Calculated properties

Formula	System	Method	Remark	Result
bare GaAs(001)c(4×4)α slab	reaction InCl(g) → InCl* (adsorption of a growth species), surface cell area 1.28 nm²	HSE06-D3(BJ)//r2SCAN+rVV10	not checked against measurements; includes a rearrangement of the surface	E_ads (negative for exothermic adsorption) -1.87 eV
one Ne atom interacting with a free-standing 1H-WSe2 monolayer containing one V_Se on its top face	-	RPBE-D3(0) on r2SCAN+rVV10 geometries	r2SCAN+rVV10 missed its lab check on the few such cases measured	adsorption energy in the physisorption well on the upper side, negative if bound -0.068 eV
clean InN(0001)-(2×2) with In adatoms	reaction InCH3(g) → InCH3* (adsorption of a growth species), surface cell area 1.30 nm²	HSE06-D3(BJ)//r2SCAN+rVV10	not checked against measurements; its electronic state is in doubt	E_ads (negative for exothermic adsorption) -2.72 eV
one O2 molecule on free-standing monolayer h-BN with a 13-atom hole (the three rings about one B) whose 9 rim atoms each carry one H	-	r2SCAN+rVV10	r2SCAN+rVV10 missed its lab check on the few such cases measured	ΔE_ads in the physisorption well (negative when bound) -0.140 eV
atomic H on the stepped Rh(211) surface	H at 1.4 at./nm², strongest binding site	RPBE on rescaled rev-vdW-DF2 geometries	the same calculation in rev-vdW-DF2 missed its lab check on pure metals	adsorption energy of H relative to ½ H2(g) (negative = exothermic) -0.45 eV
atomic C on the Si-terminated C49-TiSi2(021) surface	axes a < c < b, 1.2 C atoms/nm², most stable site	RPBE on rescaled rev-vdW-DF2 geometries	the same calculation in rev-vdW-DF2 missed its lab check on pure metals; the real surface would probably be partly covered by its own adatoms	adsorption energy of carbon with respect to gaseous CH4 less 2 H2 (negative values are exothermic) 1.65 eV
single NO molecule on freestanding single-layer 1H-MoS2 with a V_MoS6 vacancy complex (one Mo and all six neighbouring S removed)	-	RPBE-D3(0) on r2SCAN+rVV10 geometries	r2SCAN+rVV10 missed its lab check on the few such cases measured; the molecule can also react with the sheet	ΔE_ads in the physisorption well (negative when bound) -0.174 eV